Computed values

Crystal  Symmetry  System  Method  Remark  Result
zinc-blende GaAs  F-43m  As on Ga's site next to O on As's site, charge +1  r2SCAN  such values missed their lab check, which had only other elements; one k-point can split like atoms by about 0.3 eV  initial-state Ga 2p binding-energy shift from the perfect crystal (mean over 3 atoms 2.6 Å from the defect's centre) 0.68 eV; initial-state Ga 2p binding-energy shift from the perfect crystal (one atom 4.3 Å from the defect's centre) 0.29 eV
wurtzite GaN  P63mc  P on N's site next to interstitial F, charge +3  r2SCAN  such values missed their lab check, which had only other elements  initial-state Ga 2p binding-energy shift from the perfect crystal (one atom 4.1 Å from the defect's centre) 0.88 eV; initial-state Ga 2p binding-energy shift from the perfect crystal (one atom 4.8 Å from the defect's centre) 1.84 eV
beta-Ga2O3  C2/m  interstitial N, charge -1, on the O site with 3 Ga at 1.84 to 1.94 Å  r2SCAN  such values missed their lab check, which had only other elements  initial-state Ga 2p binding-energy shift from the perfect crystal (one atom 2.2 Å from the defect's centre) -0.23 eV; initial-state Ga 2p binding-energy shift from the perfect crystal (mean over 2 atoms 2.3 Å from the defect's centre) -0.35 eV; initial-state Ga 2p binding-energy shift from the perfect crystal (mean over 2 atoms 2.5 Å from the defect's centre) -0.83 eV; initial-state Ga 2p binding-energy shift from the perfect crystal (one atom 3.1 Å from the defect's centre) -0.36 eV
IGZO  P2/m, monoclinic  Al substitutional on Zn paired with an Al substitutional on Ga, Ga/Zn row ordering, q = +1  r2SCAN  such values missed their lab check, which had only other elements  initial-state Ga 2p binding-energy shift from the perfect crystal (one atom 2.8 Å from the defect's centre, the lower in value of 2 sorts there) 0.39 eV; initial-state Ga 2p binding-energy shift from the perfect crystal (one atom 2.8 Å from the defect's centre, the higher in value of 2 sorts there) 0.56 eV; initial-state Ga 2p binding-energy shift from the perfect crystal (one atom 3.6 Å from the defect's centre) 0.55 eV; initial-state Zn 2p binding-energy shift from the perfect crystal (one atom 3.6 Å from the defect's centre) 0.44 eV; initial-state Zn 2p binding-energy shift from the perfect crystal (one atom 4.3 Å from the defect's centre, the lower in value of 2 sorts there) 0.34 eV; initial-state Zn 2p binding-energy shift from the perfect crystal (one atom 4.3 Å from the defect's centre, the higher in value of 2 sorts there) 0.46 eV